| formula | system | method | remark | ¹¹⁵In quadrupole coupling C_Q (eQV_zz/h) [MHz] |
|---|---|---|---|---|
| amorphous InGaZnO4 cooled from the melt at 3 K/ps | In atom (bonded to 6 O at 2.10 to 2.44 Å), no defects, quench #4 | HSE06 on r2SCAN geometries | such values missed their lab check, which had only other elements; a learned potential made the glass | 346 |